[rev-vdW-DF2] a 5-atom Al cluster on monolayer MoTe2, unreacted with the surface (remark: the same calculation in r2SCAN+rVV10 missed its lab check): flat-lying to heaped or upright conversion energy = -0.11 eV
[HSE06+D3(BJ)//r2SCAN+rVV10] 4-atom Pd cluster on the β-Si3N4(10-10) surface terminated by 4.5 NH2 and 4.5 NH per nm², unreacted with the surface (remark: the same calculation in r2SCAN+rVV10 missed its lab check; the flat form isn't level): flat-lying to heaped or upright conversion energy = -0.25 eV
[r2SCAN+rVV10] Mn_5 cluster on the clean ZrN(100) surface, unreacted with the surface (remark: this method missed its lab check): flat-lying to heaped or upright conversion energy = -0.63 eV
[r2SCAN+rVV10] a 2-atom Ag cluster on α-cristobalite SiO2(101) with 2.4 OSiMe3 and 2.4 OH per nm², unreacted with the surface (remark: this method missed its lab check; may include a change of the surface itself; an atom lies within the surface; the flat form isn't level): flat-lying to heaped or upright conversion energy = 0.10 eV
[GGA-PBEsol] a 4-atom Pt cluster on monolayer 1T-PtSe2, unreacted with the surface (remark: the same calculation in r2SCAN+rVV10 missed its lab check; rests on an intact structure that is metastable against reacting with the surface): flat-lying to heaped or upright conversion energy = -0.10 eV
[GGA-PBEsol] Zn_6 cluster adsorbed on Ti(0001), unreacted with the surface (remark: the same calculation in r2SCAN+rVV10 missed its lab check; a larger cell may hold a lower, longer shape; the program warned about an electronic state; the slab's magnetism may be an artefact): flat-lying to heaped or upright conversion energy = 0.67 eV
[rev-vdW-DF2] a 3-atom Mg cluster on hydroxylated monoclinic HfO2(-111), with 2.3 terminal OH and 2.3 bridging OH per nm², unreacted with the surface (remark: the same calculation in r2SCAN+rVV10 missed its lab check): flat-lying to heaped or upright conversion energy = 0.58 eV
[GGA-PBEsol] a 4-atom Mn cluster on TiN(111), with a full layer of O in the places of the next N, unreacted with the surface (remark: the same calculation in r2SCAN+rVV10 missed its lab check; an idealized termination): flat-lying to heaped or upright conversion energy = 0.34 eV
[rev-vdW-DF2] W_6/m-WO3(001) (clean surface), unreacted with the surface (remark: the same calculation in r2SCAN+rVV10 missed its lab check; rests on an intact structure that is metastable against reacting with the surface; the flat form isn't level): flat-lying to heaped or upright conversion energy = -2.43 eV
[rev-vdW-DF2] a 6-atom Co cluster on bare rutile TiO2(110), unreacted with the surface (remark: the same calculation in r2SCAN+rVV10 missed its lab check; another search's cluster is lower in this method; depends on the slab's thickness): flat-lying to heaped or upright conversion energy = -0.71 eV